Calculated properties

Formula & Symmetry & System & Theory & Remark & Result & experimental value \\
\hline
MgPd2Sn & Fm-3m & - & r²SCAN & - & smallest principal value of ħω_p 7.57 eV; total solar absorptance of a smooth, flat surface 29 %; plasmonic quality factor −ε_1/ε_2 at 633 nm 2.34; reflectivity R(λ = 633 nm) 74 %; daylight transmittance at a film thickness of 10 nm 74 %; 633 nm reflectivity contrast between light polarizations 0 points & - \\
hexagonal Rb3Bi & - & - & HSE06 & - & calculated E_gap 0.29 eV & - \\
Sb4Te2Se & R-3m & - & r2SCAN+rVV10 & - & volume 31.1 Å³/atom & - \\
MgSnP2 & Pmc21 & - & r²SCAN & - & net spin moment 0.00 Bohr magnetons per atom & - \\
ThAu2Si2 & I4/mmm & - & r²SCAN & - & imaginary part of the interband dielectric function averaged over 800–2500 nm 26.4; spectrally averaged (700–1350 nm) volume-normalised absorption of a small nanosphere in water 5.1 μm² per μm³; spectrally averaged (400–700 nm) volume-normalised absorption of a small nanosphere in water 12.3 μm² per μm³ & - \\
NaCaYSe3 & Imm2 & start: r²SCAN & GW (G₀W₀@r2SCAN) & - & calculated E_gap 3.29 eV & - \\
YOTeBr & P4/nmm & - & r2SCAN+rVV10 & - & enthalpy of formation -2.40 eV atom⁻¹ & - \\
Rb3OCl & Cmcm & - & HSE06 & - & calculated E_gap 2.12 eV & - \\
Sr3PbO4 & Fmm2 & - & r²SCAN & - & enthalpy of formation -2.53 eV atom⁻¹ & - \\
Ti5Ru6Sb3 & R3m & pair: Sb Ti & PET-MAD scaled to r2SCAN, in a cluster expansion on structures that the potential relaxed and DFT didn't & - & proportion of anti-site defects at 1000 K (MLIP-based CE, DFT-scaled) 0.3 %; energy of ordering from an MLFF-trained cluster expansion scaled to density functional theory 203 meV/atom & - \\
sodium lanthanum oxide & P4/nmm & - & r²SCAN & without LO-TO splitting & highest-frequency Γ mode without LO–TO splitting 576 1/cm & - \\
BaSbTe3F & P4/nmm & - & r2SCAN+rVV10 & - & volume 30.0 Å³/atom & - \\
In4SiF8 & P-1 & - & HSE06 & - & calculated smallest direct band-gap energy E_g,dir 0.34 eV & - \\
W2PSe4Cl3 & R3 & - & r2SCAN+rVV10 & - & enthalpy of formation -0.70 eV atom⁻¹ & - \\
Cu2ZrGa & Fm-3m & - & linear response in PBEsol & - & electron-phonon coupling constant 0.48 & - \\
Ti2NbO2N3 & C2/m & - & r²SCAN & - & net spin moment 0.00 Bohr magnetons per atom & - \\
CuGa2Te3I & Cm & - & HSE06 & - & calculated smallest direct band-gap energy E_g,dir 1.37 eV & - \\
LaSeCl & Pnma & - & r2SCAN+rVV10 & - & min ω_opt(Γ) 64 1/cm; frequency of the highest optical mode at the Γ point (LO–TO splitting included) 261 1/cm; mean infrared-active phonon frequency 123 1/cm & - \\
defect chalcopyrite HgAl2Te4 & - & - & r2SCAN+rVV10 & - & calculated density 5.65 g/cm^3; energy relative to competing phases -28 meV/atom; atomization energy per atom 3.06 eV atom⁻¹ & density 5.81 g/cm³ (defect chalcopyrite (uncertain)) \\
DyYO2Te & P21/c & - & r²SCAN & - & enthalpy of formation -3.28 eV atom⁻¹ & - \\
CaLuSe2 & R-3m & - & r²SCAN & - & calculated density 6.53 g/cm^3; atomization energy per atom 4.91 eV atom⁻¹; density of states at the Fermi energy 0.341 per eV per atom & - \\
Sc2Ru6C & Fm-3m & - & LDA & - & calculated density 9.78 g/cm^3; density of states at the Fermi energy 1.41 per eV per atom & - \\
hexagonal antiperovskite Ba3SbN & - & - & r2SCAN+rVV10 & - & pressure derivative of the average refractive index (dn/dP) 26.27 10⁻³ per GPa; maximum stress-optic coefficient 106.57 per TPa; max. AOFM for longitudinal acoustic waves 46.3 10⁻¹⁵ s³/kg; Brillouin figure (n⁷p²/ρv)_max 2500.9 10⁻⁹ m² s/kg & - \\
Mg2Pt3Al & P4/mmm & - & r²SCAN & - & net spin moment 0.00 Bohr magnetons per atom & - \\